crystal & system & method & largest Cl-C-I angle [degrees] & smallest F-C-I angle [degrees] & largest F-C-I angle [degrees] & I-C-I angle [degrees] \\
\hline
gaseous CFClI2⁻ & doublet, anion of: chlorofluorodiiodomethane & ωB97X-D3(BJ) & 111 & 106 & 108 & 115 \\